Compound	Case	Theory	Remark	Result
bare TiN(100)	surface Ti atom (bonded to 5 N, and to Cl of the adsorbate; level with the adsorbate-free surface's top heavy atom; one of 3 alike) beside intact adsorbed WOCl4, coverage 0.86 per nm²	RPBE ΔSCF on r²SCAN+rVV10 geometries	its lab check passed, but had no case like this	ΔBE(Ti 2p3/2) vs. the substrate peak 0.25 eV
pristine rutile TiO2(110)	surface Ti atom (bonded to 5 O, and to O of the adsorbate; 1.3 Å below the adsorbate-free surface's top heavy atom; one of 2 alike) beside reacted hexafluoroacetylacetone (enol) (split into C5HF6O2 (on Ti) and H (on O)), coverage 0.87 per nm²	PBEsol ΔSCF on r²SCAN+rVV10 geometries	its lab check passed, but had no case like this; other products may be lower; less sure, as electrons probably drifted into a level that the hole pulls down; less sure for a transition metal in a compound	ΔBE(Ti 2p3/2) vs. the substrate peak 0.16 eV
bare monoclinic ZrO2(-111)	Ti atom (in Cl3Ti; bonded to 3 Cl, and to 2 O of the surface) of the adsorbed product of the step TiCl3* → TiCl2* + Cl* (earlier: TiCl4 dissociates at its bond to Cl), coverage 0.75 per nm²	PBEsol ΔSCF on r²SCAN+rVV10 geometries	not checked against measurements; the product may have lower forms; less sure, as electrons probably drifted into a level that the hole pulls down; less sure for a transition metal in a compound	titanium 2p3/2 core-electron binding energy shift (ΔCEBE) from Ti bonded to 4 Cl in gaseous TiCl4 -2.10 eV
clean Mo(110) surface	Ti atom (in Br4Ti; bonded to 4 Br, and to 4 Mo of the surface) of reacted TiBr4 (split into Br2Ti (on Mo) and 2 × Br (on Mo)), coverage 0.89 per nm²	r²SCAN ΔSCF on r²SCAN+rVV10 geometries	not checked against measurements; other products may be lower; less sure for a transition metal in a compound	work-function-corrected Ti 2p3/2 binding energy shift vs. Ti with 4 bonded Br neighbours in TiBr4 vapour (Φ of the adsorbate-free surface added) -5.31 eV; Ti 2p3/2 binding-energy shift excluding final-state relaxation, with the pre-adsorption surface work function added (reference: Ti bonded to 4 Br in gas-phase TiBr4) -2.09 eV; final-state (FS) term of the Ti 2p3/2 CLS (ref. Ti bound to 4 Br in TiBr4 gas, adsorbate-free surface WF added) -3.22 eV
hydroxylated (111) surface of bixbyite-type Y2O3 with a bridging OH coverage of 3.1 nm⁻²	Ti atom (in Cl3Ti; bonded to 3 Cl, and to 2 O of the surface) of the adsorbed product of the step O-H* + TiCl4 → O-TiCl3* + HCl, coverage 0.52 per nm²	HSE06 ΔSCF on r²SCAN+rVV10 geometries	not checked against measurements; the product may have lower forms; less sure, as electrons probably drifted into a level that the hole pulls down; less sure for a transition metal in a compound	titanium 2p3/2 core-electron binding energy shift (ΔCEBE) from Ti bonded to 4 Cl in gaseous TiCl4 -4.08 eV
bare (001) surface of C54-TiSi2	surface Ti atom (bonded to 8 Si, and to C of the adsorbate; 0.1 Å below the adsorbate-free surface's top heavy atom; one of 2 alike) beside reacted CF2 (split into CF (on Si and Ti) and F (on Ti)), coverage 0.64 per nm²	r²SCAN ΔSCF on r²SCAN+rVV10 geometries	its lab check passed, but had no case like this; the thin slab distorts; the surface is metastable, as it has a lower form; other products may be lower	ΔBE(Ti 2p3/2) vs. the substrate peak 0.43 eV; Ti 2p3/2 XPS shift due to initial-state effects, measured from the substrate's own peak 0.75 eV; relaxation contribution to the Ti 2p3/2 chemical shift with respect to the substrate peak -0.32 eV